Calculated properties

compound & symmetry & case & theory & remark & result \\
\hline
3C-SiC & F-43m & Sc on C's site, charge +1, Sc relaxed off the site, like an interstitial beside a vacancy & DFT (PBEsol) & from a small supercell, whose images affect the defect strongly & Sc–C distance for the 3 nearest C atoms among the neighbors of Sc and of its initial site 2.13 Å; Sc–C stretching force constant for the 3 nearest C atoms among the neighbors of Sc and of its initial site 8.8 eV/Å²; Sc–Si distance for the 3 nearest Si atoms among the neighbors of Sc and of its initial site 2.31 Å; Sc–Si stretching force constant for the 3 nearest Si atoms among the neighbors of Sc and of its initial site 14.6 eV/Å²; 4th shortest Sc···Si contact distance among Si atoms adjacent to Sc or to its initial position 2.95 Å; radial force constant for the 4th shortest Sc–Si contact (counting Si atoms neighbouring Sc or its unrelaxed site) 1.2 eV/Å² \\
dissociation step *CH3NH → *CH3 + *NH on the (0001) facet of Ru & - & - & rev-vdW-DF2 & - & C-N bond length in the transition state (breaking bond) 1.90 Å; TS imaginary mode frequency with a frozen slab (absolute value) 615 1/cm; Bader charge on the adsorbate in the transition state (net) -0.45 e; change in forward activation energy on including zero-point energy -0.11 eV \\
Ti_4 cluster adsorbed on Cu(111) & - & unreacted with the surface & DFT (PBEsol) & the same calculation in r2SCAN+rVV10 missed its lab check & energy of the heaped or upright form less the flat-lying form 0.86 eV \\
amorphous SiO2 with a methylated surface, used as a model of SiOCH, having 2.8 Si-CH3 and 1.4 OH per square nanometer & - & reaction pyrrole → NC4H4* + H* (by N-H scission, opening one of the surface's Si-O bonds), 1.45 nm² cell & r2SCAN+rVV10 & one patch of a glass that a learned potential made; the slab may have a lower form & H-O distance of the bond formed in the reaction, in the product geometry 0.96 Å; N-Si distance of the bond formed in the reaction, in the product geometry 1.76 Å \\
monoclinic HfO2 & P21/c & Zr on Hf's site next to a vacancy of O, on the O site with 4 Hf neighbours at a mean 2.20 Å, net spin 1 μB at charge +1 and 0 μB at charge 0, in a metastable form at charge +1 & HISS & this method missed its lab check & (0/+1) charge transition level above the VBM 4.29 eV; (0/+1) charge transition level below the CBM 2.29 eV \\
α-Al2O3 & R-3c & Ge on Al's site next to a vacancy of O, charge 0, spin 1/2, about C1 symmetry, nucleus: O with 3 Al at 1.82 to 1.93 Å and 1 Ge at 2.05 Å, 2.05 Å from the atom with the most spin & PBEsol on HSE06 geometries & - & ¹⁷O isotropic hyperfine coupling constant -80.9 MHz; ¹⁷O anisotropic HFCC A_aniso (A∥ = A_iso + 2A_aniso) -11.4 MHz; quadrupolar coupling constant χ of oxygen-17 1.96 MHz; Voronoi spin population of the atom 0.074 electrons \\
Zn/Zr co-substituted wurtzite AlN with cation-site fractions of 16.7% Zn and 16.7% Zr & - & (0001) film at -2% biaxial strain, one quasi-random Al32Zn8Zr8N48 cell & r2SCAN+rVV10 & this method missed its lab check & k_t² 6.5 % \\
low-density amorphous InGaZnO4 (5.24 g/cm³) & - & Ga atom (bonded to 4 O; 3.10 Å from the defect) at an O vacancy (charge +2; the missing O was bonded to 2 Ga and 1 Zn; nearest metals Zn at 2.8 Å, Ga at 3.0 Å, Ga at 3.1 Å, Ga at 3.1 Å and Zn at 3.1 Å) & HSE06 on r2SCAN geometries & such values missed their lab check; a learned potential made the glass; includes a lasting rearrangement of the glass; the sign means little, as η is near 1 & ⁷¹Ga QCC (C_Q) 14.5 MHz \\
Ti(N(CH3)2)2(HCl)(NH) adsorbed on N/Ti-terminated TiN(100) & - & - & rev-vdW-DF2 & - & total net Bader charge summed over the adsorbate atoms -0.39 e; ΔΦ (after minus before adsorption) at one adsorbate per 1.07 nm² -0.52 eV; highest harmonic vibrational frequency of the adsorbate 3404 1/cm \\
short-circuited HfN(111)/Pca2_1-Hf0.5Zr0.5O2(001)/HfN(111) heterostructure with each electrode terminated by its Hf plane & - & 8 cation planes thick, ordered alloy, rock-salt HfN strained to fit the film, abrupt single-domain model, polarization counted from cubic fluorite & LDA on r2SCAN+rVV10 geometries & not checked against measurements; the electrode is strained by up to 5.3%; the film became distorted at an interface & Ez in the film (+z along the out-of-plane polarization) -1.5 MV/cm \\
gas-phase dissociative ionization e⁻ + MoOCl(NMe2) → MoOCl⁺ + NMe2 + 2 e⁻ & - & - & CCSD(T)//ωB97X-D3(BJ) & not checked against measurements; some of this molecule's thresholds have a large triples correction; a ground state's spin is unsure & 0 K thermochemical threshold energy 11.75 eV \\
a-In–Ga–Zn–O with cation ratio In:Ga:Zn = 1:3:6 & - & O atom (bonded to 1 In, 1 Ga and 2 Zn; 3.83 Å from the defect) at an O vacancy (charge 0; the missing O was bonded to 1 In, 2 Ga and 1 Zn; nearest metals Ga at 1.7 Å, Ga at 1.7 Å, Zn at 1.8 Å, In at 2.7 Å and Ga at 3.2 Å) & HSE06 on r2SCAN geometries & such values missed their lab check; a learned potential made the glass & C_Q(¹⁷O) -3.24 MHz \\
tetragonal CaAu2Ge2 & I4/mmm, #139 & r2SCAN structure & HSE06 + Boltzmann transport with a constant mean free path & the same calculation in r2SCAN missed its lab check & weak-field ordinary Hall coefficient at 295 K with the magnetic field along the a axis 1.47 ×10⁻¹⁰ m³/C; low-field ordinary Hall coefficient RH at 295 K for B ∥ c -0.633 ×10⁻¹⁰ m³/C; direction-averaged initial slope dρ_H/dB of the ordinary Hall resistivity at 295 K (negative if electron-like) 0.772 ×10⁻¹⁰ m³/C \\
amorphous InZnO_x (In/Zn = 1/2) & - & 24 In atoms, defect-free, quenched sample 1 & r2SCAN meta-GGA & such values missed their lab check, which had only other elements; a learned potential made the glass & average magnitude of the ¹¹⁵In quadrupole coupling constant C_Q over all In atoms 205 MHz; mean absolute ¹¹⁵In quadrupolar coupling constant C_Q over the 13 sites coordinated by 5 O atoms 210 MHz; mean absolute ¹¹⁵In quadrupolar coupling constant C_Q over the 11 sites coordinated by 6 O atoms 198 MHz \\
a-In–Ga–Zn–O with cation ratio In:Ga:Zn = 4:2:3 & - & O atom (bonded to 2 In, 1 Ga and 1 Zn at 1.95 to 2.34 Å), defect-free, quenched sample 6 & LAK on r2SCAN geometries & such values missed their lab check; a learned potential made the glass & C_Q(¹⁷O) 2.04 MHz \\
GaN(10-10) (clean surface) & - & N atom (in C2H6N; bonded to 2 C, and to 2 Ga of the surface) of the adsorbed product of the step Hf(NMe2)4 → Hf(NMe2)3* + NMe2*, coverage 1.01 per nm² & HSE06 ΔSCF on r2SCAN+rVV10 geometries & not checked against measurements; the product may have lower forms & ΔEB(N 1s) vs. N bonded to 2 C and 1 Hf in Hf(NMe2)4(g) 0.33 eV \\
Al2O3 on Ga-terminated GaAs(001) & - & model's 13 O atoms bonded to two Al and one Ga in the amorphous Al2O3 in a stack & PBEsol on HSE06 geometries & atoms' shifts narrowly missed their lab check; one small model of the interface & average initial-state O 1s core-level shift relative to the mean binding energy inside the amorphous Al2O3 -0.09 eV; lowest initial-state contribution to the oxygen 1s chemical shift from the mean peak position inside the amorphous Al2O3 -0.69 eV; maximum initial-state O 1s core-level shift relative to the mean line inside the amorphous Al2O3 0.50 eV \\
(benzene)(1,3-cyclohexadiene)ruthenium adsorbed on bare θ-TaN(0001), ending in Ta & - & coverage 1.12 per nm², intact & rev-vdW-DF2 & partly dissociated, with a bond stretched by over 18%; the surface is metastable, as it has a lower form & d_min(Ru_ads-Ta_surf) 2.65 Å \\
gas-phase dissociative ionisation to a cation made up of loosely bound fragments (SnH2(OH) + e⁻ → SnH2⁺ + OH + 2e⁻) & - & - & r2SCAN-D4//ωB97X-D3(BJ) & not checked against measurements & 0 K thermochemical threshold energy 10.67 eV \\
ScF3(100), fivefold site & - & reaction Sc(acac)2* + F* + Sn(acac)2(g) → Sc(acac)3* + SnF(acac)(g) at a top Sc atom (originally bonded to 5 F), 1.62 nm² cell & r2SCAN+rVV10 & not checked against measurements; a state may be metastable; crowded by its periodic images; includes a rearrangement of the surface & ΔE of ligand uptake 1.34 eV \\
Zn/Ti co-substituted wurtzite AlN with cation-site fractions of 4.17% Zn and 4.17% Ti & - & stress-free, one quasi-random Al44Zn2Ti2N48 cell, uniform polarization reversal through the layered hexagonal structure & r2SCAN meta-GGA & not checked against measurements & polarisation switching barrier 214.4 meV per formula unit; energy of the switched state relative to the initial state, with the dopant sites unchanged 2.0 meV per formula unit; half the switched polarization along c 133.1 μC/cm2 \\
atomic oxygen on an unsupported MoS2 monolayer & - & coverage 0.72 per nm² & RPA@PBEsol//r2SCAN+rVV10 & not checked against measurements & E_slab+ads − E_slab − E_ads,free -2.77 eV \\
a-Al2SiO5 & - & reaction Al-O + HF → Al-F + H-O of one molecule with one Al-O bond, at one 1.75 Å bond picked as typical, with the attacked Al bonded to 4 O, and the leaving O to 3 Al at angles of 93° and 146° to the bond, at the transition state & r2SCAN+rVV10 & a learned potential made the glass; other bonds change too; a higher saddle may lie on the way & leaving-group distance d(Al–O_lg) at the attacked Al 1.98 Å; Al–F_mol distance at the attacked Al 1.92 Å; distance d(F–H) between the molecule's F and the H being transferred 1.09 Å; r(leaving O···transferred H) 1.26 Å \\
the second intermediate in the aqueous cleavage of the Si-N bond of Si(NH2)2F-NHSiH3 (a cluster model of silicon nitride) by F⁻ & - & 3 further explicit waters, etchant at 1 mol/L, associative path; at this point: adduct & ωB97M-V/SMD//B3LYP-D4 & - & Si(central)–N(leaving) Wiberg index 0.75; IAO-derived charge of the silicon center 1.80 e; intrinsic atomic orbital (IAO) charge of the departing nitrogen -1.18 e; Si-O WBO (newly formed bond) 0.72 \\
orthorhombic SrPtIn & Pnma, #62 & r2SCAN structure, axes b < a < c & LAK + Boltzmann transport with a constant mean free path & not checked against measurements & transverse orbital magnetoresistance ratio averaged over three axes for field times mean free path of 100 T nm 2.7 %; transverse orbital magnetoresistance ratio averaged over three axes for field times mean free path of 1000 T nm 63 %; ordinary (orbital) longitudinal magnetoresistance averaged over three axes at a field–mean-free-path product of 100 T nm 1.4 %; ordinary (orbital) longitudinal magnetoresistance averaged over three axes at a field–mean-free-path product of 1000 T nm 23 % \\
Ca/Ge co-substituted AlN in the layered hexagonal phase, kept flat, with cation-site fractions of 8.33% and 8.33%, respectively & - & stress-free, one quasi-random Al40Ca4Ge4N48 cell & r2SCAN+rVV10 & - & cell volume divided by the number of cation sites 20.54 Å³; unit-cell c/a ratio 1.260 \\
Mg/Hf co-substituted wurtzite GaN with cation-site fractions of 8.33% Mg and 8.33% Hf & - & stress-free, one quasi-random Ga40Mg4Hf4N48 cell, single domain & DFT-LDA & not checked against measurements & second-order elastic constant C11 324 GPa; second-order elastic constant C12 138 GPa; second-order elastic constant C13 110 GPa; second-order elastic constant C33 325 GPa; second-order elastic constant C44 85 GPa \\
gaseous Sn(dmamp) & - & name: (1-dimethylamino-2-methyl-2-propoxo)tin & ωB97X-D3(BJ) & - & zero-point vibrational energy 5.484 eV \\
the reaction MoO2F2* → MoOF2* + O* on Mo(110) precovered with 23.2 B per nm² & - & 1.12 nm² cell & RPBE//rev-vdW-DF2 & the clean surface was searched harder than the layer & ΔEa,app (covered − clean), with gas-phase reference states 2.23 eV \\
amorphous Ga2O3 & - & H atom (neighbours Ga at 1.56 Å (which has 2 O); nearest O at 2.41 and 2.59 Å) at an O vacancy holding one H (charge 0; as H on metal; the missing O was bonded to 3 Ga; nearest metals Ga at 1.1 Å, Ga at 1.8 Å, Ga at 3.0 Å, Ga at 3.5 Å and Ga at 3.7 Å) & r2SCAN meta-GGA & not checked against measurements; a learned potential made the glass; this form is never the stable one in HSE06 & isotropic part of the ¹H hyperfine tensor 319 MHz; principal ¹H hyperfine coupling constant of least magnitude 316 MHz; middle eigenvalue of the ¹H hyperfine matrix (ordered by magnitude) 319 MHz; strongest principal hyperfine coupling to the hydrogen-1 nucleus 321 MHz \\
nitrided Si(110)/SiO2 stack & - & Si atom (bonded to 4 O at 1.59 to 1.62 Å; 6.0 Å into the amorphous SiO2 from the interface) in a stack & PBEsol ΔSCF on HSE06 geometries & atoms' shifts narrowly missed their lab check; one small model of the interface; the frozen core made Si's shifts 12% too large in test molecules; includes this model's interface dipole & silicon 2p binding energy minus its average over the interior of the Si layer 3.60 eV; initial-state ΔBE(Si 2p) vs. mean line in the Si interior 1.26 eV; Si 2p final-state shift vs. the mean BE inside the Si layer 2.34 eV \\
amorphous Si3N4 surface with 4.3 NH2 nm⁻² and 4.3 NH nm⁻² & - & reaction [C6H5O]* + MoO2Cl2 → Cl* + [C6H5O]MoO2Cl at a full inhibitor layer of phenol (bound by phenol → C6H5O* + H*; 1.7 per nm²), 1.16 nm² cell & r2SCAN+rVV10 & one patch of a glass that a learned potential made; the slab has a lower form & q_Bader of the reacting Si atom at the transition state 3.11 e; q_Bader of the reacting O atom at the transition state -1.35 e; q_Bader of the reacting Mo atom at the transition state 2.53 e; q_Bader of the reacting Cl atom at the transition state -0.73 e \\